Simulation summary

MgCd4S5 [I-4] / AMSET without the carriers' screening of phonons (r2SCAN's bands fitted to HSE06's, with spin-orbit coupling) / hole mobility at 900 K (AMSET): 3 cm²/(V s) / AMSET-calculated p-type power factor maximized over carrier concentration at 900 K: 13.3 μW/(cm K²) / AMSET thermopower at 900 K for 10¹⁹ cm⁻³ hole doping: 558 μV/K / dimensionless figure of merit at 900 K, optimized over hole concentration, for an assumed phonon thermal conductivity: 0.79 / AMSET hole mobility along the second-best axis at 900 K: 3 cm²/(V s) / polar optical phonon scattering rate of holes in the pure crystal at 900 K: 425.6 per ps